Calculated properties

vacuum-separated Hf0.5Zr0.5O2 (001) slab containing 6 cation planes and constructed from the non-centrosymmetric orthorhombic structure (space group Pca2_1), polar axis c, Hf and Zr in alternate planes, with 1 × (OH⁻ added on the positive face and H⁺ added on the negative face) per 26 Å² cell by PBEsol on r2SCAN+rVV10 geometries (remark: not checked against measurements; rough, as the bare film leaves this phase) → energy of reaction of the pristine film with H2O, per charge pair formed on its faces (negative if exothermic) -1.186 eV